Simulation summary

## diamond cubic elemental silicon (Fd3̄m), substitutional zinc atom, charge 0, spin 1, about C3v symmetry, nucleus: Si with 3 Si at 2.33 to 2.35 Å and 1 Zn at 2.45 Å, 2.45 Å from the atom with the most spin, mean of 3 alike
DD-PBE0 on HSE06 geometries results
remark: the ground state is unsure; sensitive to the k-mesh
net unpaired spin inside the atomic Voronoi polyhedron: 0.200 electrons